r2SCAN gives Li2HF (No. 156) a maximum electromechanical coupling coefficient k_t² of 26.5 %, a maximum longitudinal piezoelectric strain coefficient of 39.3 pC/N, an e33,max of 0.95 C m⁻², a max. clamped-film piezoelectric constant e31,f of 1.03 C m⁻², a piezoelectric voltage coefficient g33 along the direction of its maximum of 379.7 mV m/N and a maximum piezoelectric energy-harvesting FOM (e31,f)²/(ε_0ε_r) of 15.1 GPa.
r2SCAN gives wurtzite zinc selenide a maximum electromechanical coupling coefficient k_t² of 0.0 %, a maximum longitudinal piezoelectric strain coefficient of 0.8 pC/N, an e33,max of 0.05 C m⁻², a max. clamped-film piezoelectric constant e31,f of 0.07 C m⁻², a piezoelectric voltage coefficient g33 along the direction of its maximum of 9.2 mV m/N and a maximum piezoelectric energy-harvesting FOM (e31,f)²/(ε_0ε_r) of 0.1 GPa.
r²SCAN+rVV10 predicts that AgNd3SiSe7 (No. 173) has a maximum electromechanical coupling coefficient k_t² of 2.4 %, a maximum longitudinal piezoelectric strain coefficient of 10.4 pC/N, an e33,max of 0.61 C m⁻², a max. clamped-film piezoelectric constant e31,f of 0.61 C m⁻², a piezoelectric voltage coefficient g33 along the direction of its maximum of 70.3 mV m/N and a maximum piezoelectric energy-harvesting FOM (e31,f)²/(ε_0ε_r) of 2.7 GPa.
r²SCAN+rVV10 predicts that CsBe2Cl5 (P31m) has a maximum electromechanical coupling coefficient k_t² of 5.6 %, a maximum longitudinal piezoelectric strain coefficient of 10.3 pC/N, an e33,max of 0.23 C m⁻², a max. clamped-film piezoelectric constant e31,f of 0.13 C m⁻², a piezoelectric voltage coefficient g33 along the direction of its maximum of 251.0 mV m/N and a maximum piezoelectric energy-harvesting FOM (e31,f)²/(ε_0ε_r) of 0.4 GPa.
r2SCAN gives SrBa3Na4H12 (No. 6) a maximum electromechanical coupling coefficient k_t² of 0.6 %, a maximum longitudinal piezoelectric strain coefficient of 7.8 pC/N, an e33,max of 0.18 C m⁻², a max. clamped-film piezoelectric constant e31,f of 0.18 C m⁻², a piezoelectric voltage coefficient g33 along the direction of its maximum of 74.1 mV m/N and a maximum piezoelectric energy-harvesting FOM (e31,f)²/(ε_0ε_r) of 0.3 GPa.
r2SCAN predicts that AgTaO3 (silver tantalate) (No. 167) has a maximum electromechanical coupling coefficient k_t² of 10.0 %, a maximum longitudinal piezoelectric strain coefficient of 45.5 pC/N, an e33,max of 11.22 C m⁻², a max. clamped-film piezoelectric constant e31,f of 5.37 C m⁻², a piezoelectric voltage coefficient g33 along the direction of its maximum of 11.5 mV m/N and a maximum piezoelectric energy-harvesting FOM (e31,f)²/(ε_0ε_r) of 8.4 GPa.
r2SCAN gives Zr3O4F4 (No. 215) a maximum electromechanical coupling coefficient k_t² of 0.0 %, a maximum longitudinal piezoelectric strain coefficient of 0.8 pC/N, an e33,max of 0.13 C m⁻², a max. clamped-film piezoelectric constant e31,f of 0.14 C m⁻², a piezoelectric voltage coefficient g33 along the direction of its maximum of 4.3 mV m/N and a maximum piezoelectric energy-harvesting FOM (e31,f)²/(ε_0ε_r) of 0.1 GPa.
r2SCAN predicts that Li2CaSiO4 (lithium calcium silicate) (No. 8) has a maximum electromechanical coupling coefficient k_t² of 4.2 %, a maximum longitudinal piezoelectric strain coefficient of 13.8 pC/N, an e33,max of 0.74 C m⁻², a max. clamped-film piezoelectric constant e31,f of 1.47 C m⁻², a piezoelectric voltage coefficient g33 along the direction of its maximum of 101.6 mV m/N and a maximum piezoelectric energy-harvesting FOM (e31,f)²/(ε_0ε_r) of 19.7 GPa.
r²SCAN+rVV10 predicts that TlLiCl4 (No. 82) has a maximum electromechanical coupling coefficient k_t² of 6.0 %, a maximum longitudinal piezoelectric strain coefficient of 17.6 pC/N, an e33,max of 0.28 C m⁻², a max. clamped-film piezoelectric constant e31,f of 0.29 C m⁻², a piezoelectric voltage coefficient g33 along the direction of its maximum of 279.3 mV m/N and a maximum piezoelectric energy-harvesting FOM (e31,f)²/(ε_0ε_r) of 1.4 GPa.
r²SCAN+rVV10 predicts that Na3AsS3 (sodium thioarsenite) (No. 198) has a maximum electromechanical coupling coefficient k_t² of 0.2 %, a maximum longitudinal piezoelectric strain coefficient of 2.5 pC/N, an e33,max of 0.08 C m⁻², a max. clamped-film piezoelectric constant e31,f of 0.08 C m⁻², a piezoelectric voltage coefficient g33 along the direction of its maximum of 30.6 mV m/N and a maximum piezoelectric energy-harvesting FOM (e31,f)²/(ε_0ε_r) of 0.1 GPa.
r2SCAN gives BaTeF6 (No. 43) a maximum electromechanical coupling coefficient k_t² of 15.6 %, a maximum longitudinal piezoelectric strain coefficient of 18.3 pC/N, an e33,max of 0.75 C m⁻², a max. clamped-film piezoelectric constant e31,f of 0.31 C m⁻², a piezoelectric voltage coefficient g33 along the direction of its maximum of 226.7 mV m/N and a maximum piezoelectric energy-harvesting FOM (e31,f)²/(ε_0ε_r) of 1.3 GPa.
r2SCAN gives NaLi2Cl3 (Cmc21) a maximum electromechanical coupling coefficient k_t² of 32.6 %, an e33,max of 0.68 C m⁻², a max. clamped-film piezoelectric constant e31,f of 0.93 C m⁻², a maximum piezoelectric energy-harvesting FOM (e31,f)²/(ε_0ε_r) of 12.5 GPa and a maximum thickness-shear electromechanical coupling coefficient k² of 56.2 %.
r2SCAN predicts that KBH4 (potassium borohydride) (No. 186) has a maximum electromechanical coupling coefficient k_t² of 15.1 %, a maximum longitudinal piezoelectric strain coefficient of 33.7 pC/N, an e33,max of 0.34 C m⁻², a max. clamped-film piezoelectric constant e31,f of 0.31 C m⁻², a piezoelectric voltage coefficient g33 along the direction of its maximum of 659.0 mV m/N and a maximum piezoelectric energy-harvesting FOM (e31,f)²/(ε_0ε_r) of 2.3 GPa.
r2SCAN gives La3CuGeO7 (P63) a maximum electromechanical coupling coefficient k_t² of 2.0 %, a maximum longitudinal piezoelectric strain coefficient of 11.5 pC/N, an e33,max of 0.89 C m⁻², a max. clamped-film piezoelectric constant e31,f of 0.79 C m⁻², a piezoelectric voltage coefficient g33 along the direction of its maximum of 46.4 mV m/N and a maximum piezoelectric energy-harvesting FOM (e31,f)²/(ε_0ε_r) of 2.6 GPa.
r²SCAN+rVV10 predicts that Ba3WO5Cl2 (Amm2) has a maximum electromechanical coupling coefficient k_t² of 6.7 %, an e33,max of 0.64 C m⁻², a hydrostatic piezoelectric strain constant of 6.5 pC/N and an algebraically smallest principal piezoelectric strain constant under a polar-axis field of -1.7 pC/N.
r2SCAN gives W3Nb5Li5O24 (No. 146) a maximum electromechanical coupling coefficient k_t² of 42.9 %, a maximum longitudinal piezoelectric strain coefficient of 82.1 pC/N, an e33,max of 6.20 C m⁻², a max. clamped-film piezoelectric constant e31,f of 7.03 C m⁻², a piezoelectric voltage coefficient g33 along the direction of its maximum of 87.0 mV m/N and a maximum piezoelectric energy-harvesting FOM (e31,f)²/(ε_0ε_r) of 77.1 GPa.
r2SCAN gives AlNaSiO4 (No. 82) a maximum electromechanical coupling coefficient k_t² of 6.8 %, a maximum longitudinal piezoelectric strain coefficient of 8.4 pC/N, an e33,max of 0.62 C m⁻², a max. clamped-film piezoelectric constant e31,f of 0.98 C m⁻², a piezoelectric voltage coefficient g33 along the direction of its maximum of 145.3 mV m/N and a maximum piezoelectric energy-harvesting FOM (e31,f)²/(ε_0ε_r) of 14.9 GPa.
r²SCAN+rVV10 predicts that Li2ZnCl4 (Pmn21) has a maximum electromechanical coupling coefficient k_t² of 7.1 %, a maximum longitudinal piezoelectric strain coefficient of 14.9 pC/N, an e33,max of 0.31 C m⁻², a max. clamped-film piezoelectric constant e31,f of 0.26 C m⁻², a piezoelectric voltage coefficient g33 along the direction of its maximum of 309.9 mV m/N and a maximum piezoelectric energy-harvesting FOM (e31,f)²/(ε_0ε_r) of 1.5 GPa.
r²SCAN+rVV10 gives HgLi2SBr2 (No. 36) a maximum electromechanical coupling coefficient k_t² of 3.9 %, a maximum longitudinal piezoelectric strain coefficient of 9.1 pC/N, an e33,max of 0.38 C m⁻², a max. clamped-film piezoelectric constant e31,f of 0.20 C m⁻², a piezoelectric voltage coefficient g33 along the direction of its maximum of 109.5 mV m/N and a maximum piezoelectric energy-harvesting FOM (e31,f)²/(ε_0ε_r) of 0.7 GPa.
r2SCAN predicts that NaAsF6 (sodium hexafluoroarsenate) (No. 149) has a maximum electromechanical coupling coefficient k_t² of 0.5 %, an e33,max of 0.07 C m⁻², a max. clamped-film piezoelectric constant e31,f of 0.23 C m⁻², a maximum piezoelectric energy-harvesting FOM (e31,f)²/(ε_0ε_r) of 1.5 GPa, a hydrostatic piezoelectric strain constant of 0.0 pC/N and a maximum thickness-shear electromechanical coupling coefficient k² of 7.4 %.
r²SCAN+rVV10 predicts that Ba2CaCl6 (P-62m) has a maximum electromechanical coupling coefficient k_t² of 4.6 %, a maximum longitudinal piezoelectric strain coefficient of 15.9 pC/N, an e33,max of 0.56 C m⁻², a piezoelectric voltage coefficient g33 along the direction of its maximum of 143.5 mV m/N, a hydrostatic piezoelectric strain constant of 0.0 pC/N and a largest shear piezoelectric strain constant of 31.7 pC/N.
r2SCAN predicts that La3O2NSe (R3m) has a maximum electromechanical coupling coefficient k_t² of 2.5 %, a maximum longitudinal piezoelectric strain coefficient of 14.8 pC/N, an e33,max of 0.92 C m⁻², a max. clamped-film piezoelectric constant e31,f of 1.04 C m⁻², a piezoelectric voltage coefficient g33 along the direction of its maximum of 61.5 mV m/N and a maximum piezoelectric energy-harvesting FOM (e31,f)²/(ε_0ε_r) of 4.5 GPa.
r2SCAN gives GaZnLaO4 (No. 82) a maximum electromechanical coupling coefficient k_t² of 6.2 %, a maximum longitudinal piezoelectric strain coefficient of 17.1 pC/N, an e33,max of 1.19 C m⁻², a piezoelectric voltage coefficient g33 along the direction of its maximum of 95.9 mV m/N, a hydrostatic piezoelectric strain constant of 0.0 pC/N and a largest shear piezoelectric strain constant of 34.1 pC/N.
r2SCAN gives VNbO5 (No. 9) a maximum electromechanical coupling coefficient k_t² of 26.3 %, a maximum longitudinal piezoelectric strain coefficient of 23.3 pC/N, an e33,max of 2.85 C m⁻², a max. clamped-film piezoelectric constant e31,f of 0.94 C m⁻², a piezoelectric voltage coefficient g33 along the direction of its maximum of 98.4 mV m/N and a maximum piezoelectric energy-harvesting FOM (e31,f)²/(ε_0ε_r) of 3.8 GPa.